DFT results

r2SCAN meta-GGA predicts that Sr2RhAu [P21/m] has a states at the Fermi level of 0.29 per eV per atom.